## CH2 on Me-amd-precovered Ir(111) (2.5 Me-amd/nm²), 1.61 nm² cell, Me-amd: N,N'-dimethylacetamidinate
rev-vdW-DF2 results
remark: this method missed its lab check on clean surfaces
formation energy ΔEf with respect to gaseous CH4 and H2: 0.78 eV

## CH2 adsorbed on Rh(111) already carrying 3.0 PF3 adsorbates per square nanometre, 1.01 nm² of surface per periodic cell
optB88-vdW//rev-vdW-DF2 results
remark: the same calculation in rev-vdW-DF2 missed its lab check on clean surfaces
formation energy ΔEf with respect to gaseous CH4 and H2: 0.77 eV
coverage-induced change in adsorption energy from the clean surface (positive if weaker): 0.02 eV